DFT results

first transition state in the aqueous cleavage of the Si-Si bond of Si(OSiH3)(SiH3)(OH)-SiH3 (a cluster model of silicon with oxygen) by HF, 3 further explicit waters, etchant at 1 mol/L, associative path; at this point: Si-F forms and 2 H transfers
functional: B3LYP-D4/C-PCM
distance between the central Si and the leaving Si: 2.348 Å
magnitude of the unstable-mode frequency: 533 cm-1
silicon–fluorine separation along the forming bond: 2.054 Å
angle between the forming bond and the leaving-group bond: 81 deg

first transition state in the aqueous oxidation of the Si-Si bond of Si(OH)3-SiH3 (a cluster model of silicon) by H2O2 with H3O⁺, 3 further explicit waters, etchant at 1 mol/L, its parts already together, multistep oxidation; at this point: Si-O forms and 2 H transfers
functional: B3LYP-D4/C-PCM
distance between the central Si and the leaving Si: 2.344 Å
magnitude of the unstable-mode frequency: 448 cm-1
silicon–oxygen separation along the forming bond: 1.933 Å
angle between the forming bond and the leaving-group bond: 91 deg